{"compound": "SrZn2As2", "space_group": "P-3m1", "method": "Boltzmann equation in the hybrid HSE06", "ratio of the best direction's lattice thermal conductivity to the worst's at 300 K by the Boltzmann equation in HSE06": 1.54, "lattice thermal conductivity in its worst direction at 300 K by the Boltzmann equation in HSE06 [W/(m K)]": 3.32, "mean width of the phonons, as a share of their frequency, at 300 K by the Boltzmann equation in HSE06 [%]": 2.01, "mean lattice thermal conductivity at 300 K by the Boltzmann equation in HSE06 [W/(m K)]": 4.50, "mean lattice thermal conductivity in HSE06 at 300 K in grains of 20 nm [W/(m K)]": 1.92}
{"compound": "defect chalcopyrite ZnGa2S4", "method": "Boltzmann equation in r²SCAN", "share of the lattice thermal conductivity that is tunnelling between modes at 300 K by the Boltzmann equation in r2SCAN [%]": 0.45, "ratio of the best direction's lattice thermal conductivity to the worst's at 300 K by the Boltzmann equation in r2SCAN": 1.33, "lattice thermal conductivity in its worst direction at 300 K by the Boltzmann equation in r2SCAN [W/(m K)]": 13.72, "mean width of the phonons, as a share of their frequency, at 300 K by the Boltzmann equation in r2SCAN [%]": 0.85, "mean lattice thermal conductivity at 300 K by the Boltzmann equation in r2SCAN [W/(m K)]": 15.23, "mean lattice thermal conductivity in r2SCAN at 300 K in grains of 20 nm [W/(m K)]": 2.58}
{"compound": "TiPd2Al3", "space_group": "P4/mmm", "method": "r²SCAN", "bulk modulus [GPa]": 149}
{"compound": "Pr2Nd3Se6", "space_group": "C2/m", "method": "r²SCAN", "width of the clear window above the lowest plasmon [eV]": 0.78, "width of the hyperbolic range of photon energy [eV]": 0.00, "chroma C*": 29, "lightness L*": 33, "redness a*": 13, "yellowness b*": -26}